First-principles data

Compound  Space group  Case  Functional  Remark  Density of states within about 0.4 eV of the Fermi level [states/eV per atom]
CaAu5  P6/mmm  Pd substituting for Au (8-fold site), 1 in 30  GGA-PBEsol  doubtful  0.337